Computed values

InGaZnO$_4$ with an amorphous structure, O atom (neighbours Ga at 1.85 Å (which has 4 O), Zn at 2.11 Å (4 O), Zn at 2.14 Å (4 O), In at 2.17 Å (6 O)), defect-free, quenched sample 2 by LAK ΔSCF on r2SCAN geometries (remark: not checked against measurements; a learned potential made the glass) -> O 1s chemical shift in binding energy, referenced to the average of all O sites in the defect-free film 0.66 eV